Calculated properties

DFT-r2SCAN run on AlYBr6 (No. 2) finished: K_0 = 4 GPa
DFT-r2SCAN run on VFeRuAl (F-43m) finished: K_0 = 245 GPa
r2SCAN+rVV10 run on CaRb4Cl6 (No. 167) finished: K_0 = 19 GPa
DFT-r2SCAN run on B7AsO12 (No. 2) finished: K_0 = 29 GPa
DFT-PBEsol run on Zn2Li7P (No. 160) finished: K_0 = 36 GPa
r2SCAN+rVV10 run on IrPS (No. 29) finished: K_0 = 208 GPa
DFT-r2SCAN run on bismuth orthoborate (No. 14) finished: K_0 = 62 GPa
DFT-r2SCAN run on RuMg3O4 (No. 217) finished: K_0 = 186 GPa
DFT-r2SCAN run on RbCu2TaS4 (C2/m) finished: K_0 = 37 GPa
DFT-r2SCAN run on Zr3Ta6C8 (P-31m) finished: K_0 = 260 GPa
DFT-r2SCAN run on Li12Al13O26 (R-3) finished: K_0 = 148 GPa
DFT-r2SCAN run on Bi6Pb3Ca3Te16 (No. 166) finished: K_0 = 31 GPa
DFT-r2SCAN run on CaCo3As8O16 (P2/m) finished: K_0 = 59 GPa
DFT-r2SCAN run on Ga2Co3Y (No. 65) finished: K_0 = 118 GPa
DFT-r2SCAN run on half-Heusler PtTiGe finished: K_0 = 167 GPa
DFT-r2SCAN run on Ni4SmLa3 (No. 25) finished: K_0 = 58 GPa
DFT-r2SCAN run on Zr3O (No. 74) finished: K_0 = 140 GPa
DFT-r2SCAN run on VZr2YO8 (No. 121) finished: K_0 = 167 GPa
r2SCAN+U run on hafnium pyrovanadate (No. 59) finished: K_0 = 75 GPa
r2SCAN+U run on Ti24Ta2O53 (C2) finished: K_0 = 192 GPa
DFT-r2SCAN run on W7Ta17Ti8 (No. 225) finished: K_0 = 183 GPa
DFT-r2SCAN run on Pt2NiSb3 (No. 194) finished: K_0 = 133 GPa
DFT-r2SCAN run on Al2Be7C2N4 (No. 167) finished: K_0 = 205 GPa
r2SCAN+rVV10 run on CaLi2SiS4 (No. 121) finished: K_0 = 50 GPa